DFT results

According to optB86b-vdW on r²SCAN geometries, rhenium diffusion by exchange with a vacancy in ScAl [No. 221] (from Re_Sc plus V_Sc, ground-state pair has Re moved to the Al sublattice, rich-limit chemical potentials from the elements or vanishing vacancy formation energy, competing compounds neglected) (remark: the same calculation in r2SCAN missed its lab check; diffusion in real samples may be far faster) has an activation energy of diffusion with equilibrium vacancies (Sc-rich) of 2.34 eV and an activation energy of diffusion with equilibrium vacancies (Al-rich) of 1.39 eV.
At the HSE06 level, the (Hf(Al) + Ti(Al)) complex in wurtzite AlN [No. 186] (charge 0, spin 1, about C1 symmetry, nucleus: Al with 4 N at 1.85 to 1.90 Å, 3.15 Å from the atom with the most spin) (remark: the isotropic part lacks core polarization) shows a principal ²⁷Al hyperfine value (smallest in size) of 18.5 MHz, a principal ²⁷Al hyperfine value (middle in size) of 18.8 MHz and a principal ²⁷Al hyperfine value (largest in size) of 22.2 MHz.
According to r²SCAN with HSE06 band edges, Er on Y's site in rhombohedral YOF [R-3m] (in the growth that favours it most, with chemical potentials relative to the elements of -8.12 eV for Er and -8.27 eV for Y) (remark: the guest's 4f shell is frozen; not checked against measurements) has a formation energy with Fermi level at valence band top (charge 0) of 0.01 eV, a formation energy with Fermi level at valence band top (charge -1) of 6.26 eV, a formation energy with Fermi level at valence band top (charge -2) of 12.61 eV and a formation energy with Fermi level in mid gap of 0.01 eV.
According to r²SCAN, the pair of off-center substitutional F atoms on Mo sites in Mo [No. 229] (108-atom supercell, F–F distance 2.20 Å, site separation 2.73 Å, no common host neighbours, both F coordinated by 3 Mo) has a change in the relaxation volume on pairing of 1.0 Å³, a largest displacement of a host atom of 0.11 Å, a Bader charge of F of -0.76 e, a shortest F-Mo distance of 2.13 Å and a displacement of F off the lattice site of 1.13 Å.
According to HSE06, barium and niobium co-doped Hf0.5Zr0.5O2, monoclinic P21/c polymorph, 6.25% and 12.5% of cation sites respectively (σ = 0, single SQS configuration, Hf13Zr13Nb4Ba2O64) (remark: the monoclinic phase is strongly distorted) has a mean static permittivity (at fixed strain) of 22.0, a lowest principal static permittivity (at fixed strain) of 17.2, a middle principal static permittivity (at fixed strain) of 22.6 and a highest principal static permittivity (at fixed strain) of 26.3.
At the r²SCAN level, an O atom (bonded to 1 In and 2 Ga; 3.35 Å from the defect) at interstitial H (charge +1; as a hydroxyl; nearest metals Ga at 2.3 Å, In at 2.8 Å, Ga at 3.0 Å, Zn at 3.1 Å and Ga at 3.2 Å) in amorphous indium gallium zinc oxide with an atomic ratio of In:Ga:Zn = 1:4:1 (remark: not checked against measurements; a learned potential made the glass; includes a lasting rearrangement of the glass; without the cell's charged background, about 0.2 eV higher per unit of positive charge; with the core hole its sign may differ) shows an initial-state O 1s binding-energy shift (relative to its element's mean in the defect-free film) of -0.09 eV and an initial-state O 1s binding-energy shift (relative to the same atom without the defect) of 0.07 eV.
According to PBEsol, Cu diffusion along the Σ13 (510)[001] symmetric tilt grain boundary in fcc Al (remark: the same calculation in r2SCAN missed its lab check; may depend on the cell's width) has a migration barrier of the Cu interstitial or interstitialcy (along [1-50]) of 1.37 eV.
At the optB86b-vdW on r²SCAN geometries level, lanthanum diffusion by exchange with a vacancy in NbC [No. 225] (occupying the Nb lattice site, associated with a missing Nb atom) (remark: not checked against measurements; an upper bound; activation energies built on it missed their lab check) shows a migration barrier (in all three dimensions) of 4.44 eV and a top of the highest hop in which the guest moves (above the lowest guest-vacancy pair) of 3.51 eV.
According to PBE0-D3(BJ)/SMD//B3LYP-D4 with no outer waters, the aqueous conversion of [Pd(C2H6NO)(H2O)2]⁺ (square planar, singlet, ligand bound by 1 alcohol O and 1 amine N) to [Pd(C2H7NO)(OH)(H2O)2]⁺ (square planar, singlet, ligand bound by 1 amine N, protonated at alcohol O) (balanced by liquid water; ligand, in any protonation state: ethanolamine) (remark: not checked against measurements) has a standard Gibbs energy change at 25 °C of 14.5 kJ/mol.
At the transition-state theory on r²SCAN+rVV10 level, an isolated Ag adatom at the B-type step (triangular microfacet) on Mg(0001) (remark: this method missed its lab check on barriers; the adatom is metastable, as it's lower once it enters or rearranges the surface; the prefactor is assumed, and may be tenfold off; only a scale, as the barrier is under 3 kT) shows a rate per path of descending the step by exchange (25 °C) of 8.3e+11 s⁻¹, a rate per path of descending the step by exchange (100 °C) of 9.1e+11 s⁻¹, a rate per path of descending the step by exchange (250 °C) of 1e+12 s⁻¹ and a rate per path of descending the step by exchange (400 °C) of 1.1e+12 s⁻¹.
At the transition-state theory with Eckart tunneling on PBE0-D3(BJ)//ωB97X-D3(BJ) level, the gas-phase ligand exchange CpMo(CO)2(allyl) + GeH4 → CpMo(CO)2H + GeH3CH2CHCH2 (remark: not checked against measurements) shows a log10 of the rate constant in cm³ molecule⁻¹ s⁻¹ (100 °C, high-pressure limit) of -36.5, a log10 of the rate constant in cm³ molecule⁻¹ s⁻¹ (200 °C, high-pressure limit) of -31.6, a log10 of the rate constant in cm³ molecule⁻¹ s⁻¹ (300 °C, high-pressure limit) of -28.4 and a log10 of the rate constant in cm³ molecule⁻¹ s⁻¹ (400 °C, high-pressure limit) of -26.1.
At the r²SCAN+rVV10 level, tetragonal (P42/nmc) Hf0.5Zr0.5O2 with Na on 6.25% of the cation sites and compensating vacancies on 4.69% of the O sites (stress-free, one quasi-random Hf15Zr15Na2O61 cell) (remark: the tetragonal cell is distorted, and is tetragonal only on average) shows a mean Born effective charge of Na of 1.14 e, a mean Born effective charge of Hf of 5.21 e, a mean Born effective charge of Zr of 5.34 e and a mean Born effective charge of O of -2.63 e.